The reaction O-H* + B(OMe)3 → O-B(OMe)2* + MeOH (first ligand exchange) on α-cristobalite SiO2(101) with a single-silanol density of 4.9 nm⁻² (1.63 nm² supercell) was studied in transition-state theory on rev-vdW-DF2//r2SCAN+rVV10 (remark: r2SCAN+rVV10 missed its lab check on barriers), where its log10(k/s⁻¹) from the adsorbed state at 100 °C equals 0.5, its log10(k/s⁻¹) from the adsorbed state at 200 °C equals 2.9, its log10(k/s⁻¹) from the adsorbed state at 300 °C equals 4.3 and its log10(k/s⁻¹) from the adsorbed state at 400 °C equals 5.4.